DFT results

1. W(110) deposited on V₂C(111): r2SCAN+rVV10 separation work 4.75 J/m², min(W_sep, 2γ_metal) 4.75 J/m², angle of contact 78 degrees, vertical distance across the interface 1.68 Å
2. RuAl(110)/AlAs(110) junction: r2SCAN+rVV10 (remark: this method failed a lab check: work of separation) ideal work of separation (W_sep) 2.32 J/m²
3. CdAs₂(100)/Ag₃PSe₄(010) junction: r2SCAN+rVV10 ideal work of separation (W_sep) 0.47 J/m², minimum interfacial distance 2.60 Å, interfacial dipole -0.25 eV
4. R-3m Sb2Te3(0001) on P-62m CaP(10-10): r2SCAN+rVV10 ideal work of separation (W_sep) 0.71 J/m², minimum interfacial distance 3.06 Å, interfacial dipole 1.30 eV